Simulation summary

* InYSr2Te4 (P2/m): PBEsol B0 36 GPa
* CoHf4P (P4/mcc), -2.25% uniaxial strain parallel to [001]: r2SCAN lattice parameter a 6.327 Å, lattice parameter c 5.248 Å, mass density 12.71 g/cm³, mean distance to the closest neighbouring atom 2.652 Å, shortest Hf nearest-neighbour distance 2.666 Å, longest Hf–neighbour distance in the first coordination sphere 3.415 Å
* Pb2SbTe2Se (Pm): HSE06 density of states within about 0.4 eV of the Fermi energy 0.210 states/eV per atom
* AuRh8 (I4/mmm), -2% isotropic strain within the (001) plane: PBEsol density of states within about 0.2 eV of the Fermi energy 1.528 states/eV per atom, E_strained − E_unstrained 15.30 meV per atom, average in-plane normal stress (+ tensile, − compressive) -9.162 GPa
* Ir4RuCr4 (Imm2): HSE06 calculated VBM–CBM gap 0.00 eV
* Pd2TeSe6 (P-31m): HSE06 calculated VBM–CBM gap 0.00 eV
* C4H12Si (Pnma), pressurized to 4 GPa: rVV10 electron effective mass 0.59 m_0
* LaYSc2O6 (P4/mmm): PBEsol electron effective mass 0.58 m_0
* ordered Sn1.5Si1.5N4 (R3): PET-OMat-S (machine-learned potential) G_Hill 80.55 GPa, Hill-averaged Young's modulus 208.9 GPa, elastic constant C11 270.5 GPa, elastic constant C12 94.45 GPa, elastic constant C13 113.1 GPa, elastic constant C33 382.9 GPa
* Pb3Ru7 (C2/m): HSE06 formation enthalpy 0.51 eV per atom
* C24H14N2O2S2 (P21/c): LDA (remark: doubtful) direction-averaged hole mass mh (harmonic mean) 2.374 m_0
* CuNi2 (P-3m1), +1.5% isotropic strain within the (0001) plane: r2SCAN-L density of states within about 0.2 eV of the Fermi energy 1.258 states/eV per atom, average electron speed at the Fermi level 2.648 10⁵ m/s, electron spin polarization in an energy window around EF -71.33 %, maximum atom-resolved spin moment 0.568 μ_B, E_strained − E_unstrained 5.501 meV per atom, average in-plane normal stress (+ tensile, − compressive) 5.076 GPa